Simulation summary

compound & symmetry & method & result \\
\hline
Pb5S2Br6 & C2/m & r2SCAN+rVV10 & field gradient Vzz (S) -2.51 ×10²¹ V/m²; field gradient's asymmetry (S) 0.71; quadrupole coupling size (S) 4.21 MHz; highest NQR line (S) 2.28 MHz \\
Ga2GePo & I-42d & r2SCAN+rVV10 & field gradient Vzz (Ga) -13.5 ×10²¹ V/m²; field gradient's asymmetry (Ga) 0.48; quadrupole coupling size (Ga) 55.7 MHz; highest NQR line (Ga) 28.9 MHz; field gradient Vzz (Ge) -0.82 ×10²¹ V/m²; field gradient's asymmetry (Ge) 0.00 \\